At the r2SCAN meta-GGA level, LaYLu2O6 (Pmn21) shows a harmonic mean of the directional hole effective masses of 1.191 m0 and a median energy of optical transitions of 9.151 eV. At the DFT (PBEsol) level, orthorhombic Cs2AuP (Cmcm) shows a harmonic mean of the directional hole effective masses of 0.668 m0 and a maximum zone-centre phonon frequency ω_max of the modelled cell of 301.0 cm⁻¹. According to rev-vdW-DF2, monoclinic Bi2Sb2S2Te3Se (Cm) has a harmonic mean of the directional hole effective masses of 0.301 m0 and an energy of mixing ΔE_mix (reference states: BiSbSTe2 and BiSbSSe2, both in space group Cm) of 12.31 meV atom⁻¹. According to rVV10, a two-dimensional (2D) nanosheet of rhombohedral YZnPS (R-3m) (1L nanosheet) has a harmonic mean of the directional hole effective masses of 0.211 m0. At the LDA (VWN) level, monoclinic MgBrAt (C2/m) (remark: doubtful) shows a harmonic mean of the directional hole effective masses of 0.628 m0. According to PBEsol+D3(BJ), triclinic Mg2Cd4SSe5 (P1) has a harmonic mean of the directional hole effective masses of 0.390 m0 and an energy of mixing ΔE_mix (reference states: Cd6SSe5 and Mg6SSe5, both in space group P31m) of 2.976 meV atom⁻¹. At the r²SCAN+D3(BJ) level, monoclinic Pd2GeO6 (C2/m) shows a harmonic mean of the directional hole effective masses of 2.472 m0. At the DFT (PBEsol) level, monoclinic CsRbAg2SSe (Pm) (remark: doubtful: it relaxed to a cell whose proportions differ from the given one's by over 8%) shows a harmonic mean of the directional hole effective masses of 1.232 m0. At the r²SCAN+D3(BJ) level, Mg5SSe4 (Immm) shows a harmonic mean of the directional hole effective masses of 0.599 m0. At the rVV10 level, a sheet of CdAt2 (R-3m) (3 layers) shows a harmonic mean of the directional hole effective masses of 0.627 m0. According to DFT (PBEsol), tetragonal Ca6HfSe6S2 (I4/mmm) has a harmonic mean of the directional hole effective masses of 0.505 m0, a shear modulus (VRH average) of 31.36 GPa, an E_VRH of 77.11 GPa, a maximum zone-centre phonon frequency ω_max of the modelled cell of 274.6 cm⁻¹, an energy of mixing ΔE_mix (reference states: Ca6HfS8 and Ca6HfSe8, both in space group Fm-3m) of 8.304 meV atom⁻¹ and a VRH Poisson's ratio of 0.230. At the DFT (PBEsol) level, monoclinic Lu3ScC2F4 (Cm) (remark: doubtful) shows a harmonic mean of the directional hole effective masses of 0.938 m0. According to DFT (PBEsol), LaTl2BiSe4 (P2/m) has a harmonic mean of the directional hole effective masses of 0.341 m0, a shear modulus (VRH average) of 20.69 GPa, an E_VRH of 53.18 GPa, a maximum zone-centre phonon frequency ω_max of the modelled cell of 155.3 cm⁻¹, a VRH Poisson's ratio of 0.285 and a longitudinal wave speed cL in a polycrystal of 3.040 km/s. At the WC level, Zn3STe2 (Imm2) (remark: doubtful) shows a harmonic mean of the directional hole effective masses of 0.217 m0. According to rVV10, triclinic Bi2I5Br (P1) has a harmonic mean of the directional hole effective masses of 1.078 m0, a shear modulus (VRH average) of 6.83 GPa, an E_VRH of 17.60 GPa, a maximum zone-centre phonon frequency ω_max of the modelled cell of 136.3 cm⁻¹, an energy of mixing ΔE_mix (reference states: BiBr3 and BiI3, both in space group R-3) of 3.084 meV atom⁻¹ and a VRH Poisson's ratio of 0.289. At the r2SCAN meta-GGA level, monoclinic Ba2HfZrSn4O14 (C2) (remark: doubtful) shows a harmonic mean of the directional hole effective masses of 3.380 m0. According to r²SCAN+D3(BJ), a two-dimensional (2D) nanosheet of monoclinic AlPS4 (C2/m) (3-layer) has a harmonic mean of the directional hole effective masses of 1.009 m0. At the AM05 level, cubic Ti4FeRu3Al8 (P-43m) shows a harmonic mean of the directional hole effective masses of 0.932 m0 and an energy of mixing ΔE_mix (reference states: TiRuAl2 and TiFeAl2, both in space group F-43m) of 1.793 meV atom⁻¹. According to DFT (PBEsol), rhombohedral CaZnSbH (R-3m) has a harmonic mean of the directional hole effective masses of 0.158 m0, a shear modulus (VRH average) of 32.42 GPa, an E_VRH of 79.48 GPa, a C11 of 101.1 GPa and a C12 of 30.65 GPa. According to r2SCAN meta-GGA, monoclinic Cs2SrZn2S4 (C2/m) (remark: doubtful) has a harmonic mean of the directional hole effective masses of 0.968 m0. At the DFT (PBEsol) level, triclinic Ba2Sr4Te5S (P-1) shows a harmonic mean of the directional hole effective masses of 0.371 m0, a shear modulus (VRH average) of 21.32 GPa, an E_VRH of 53.40 GPa, a maximum zone-centre phonon frequency ω_max of the modelled cell of 183.6 cm⁻¹, an energy of mixing ΔE_mix (reference states: BaSr2S3 and BaSr2Te3, both in space group C2/c) of 24.50 meV atom⁻¹ and a VRH Poisson's ratio of 0.252. At the r2SCAN meta-GGA level, triclinic BaSn2Te3 (P-1) shows a harmonic mean of the directional hole effective masses of 0.155 m0. According to r2SCAN meta-GGA, orthorhombic SrCa3Sn2O8 (Amm2) (remark: doubtful) has a harmonic mean of the directional hole effective masses of 1.326 m0. According to DFT-LDA, a sheet of NiO2 (R-3m) (4 layers) has a harmonic mean of the directional hole effective masses of 3.490 m0. According to r²SCAN-L, In2SiS2Se (P-1) has a harmonic mean of the directional hole effective masses of 0.855 m0. At the mBEEF level, trigonal Sr3Pb2Nb4O15 (P3m1) (remark: doubtful) shows a harmonic mean of the directional hole effective masses of 1.812 m0. According to r2SCAN meta-GGA, triclinic TlHgInBr5Cl (P1) has a harmonic mean of the directional hole effective masses of 0.930 m0, a shear modulus (VRH average) of 3.98 GPa, an E_VRH of 10.92 GPa, a VRH Poisson's ratio of 0.371, a longitudinal wave speed cL in a polycrystal of 1.951 km/s and a polycrystalline shear wave velocity of 0.884 km/s. At the AM05 level, orthorhombic GaAl3Sb2As2 (Amm2) shows a harmonic mean of the directional hole effective masses of 0.159 m0. According to r²SCAN+D3(BJ), orthorhombic Ca2MgS3 (Immm) has a harmonic mean of the directional hole effective masses of 0.536 m0. At the r2SCAN meta-GGA level, cubic NaPbIrH6 (F-43m) (remark: doubtful) shows a harmonic mean of the directional hole effective masses of 2.225 m0. At the DFT (PBEsol) level, tetragonal BeCd4S5 (I-4) shows a harmonic mean of the directional hole effective masses of 0.359 m0, a shear modulus (VRH average) of 23.00 GPa, an E_VRH of 61.92 GPa, a C11 of 91.45 GPa, a C12 of 50.48 GPa and a C13 of 58.14 GPa. According to PBEsol+D3(BJ), monoclinic HgZn3Te4 (Cm) has a harmonic mean of the directional hole effective masses of 0.134 m0.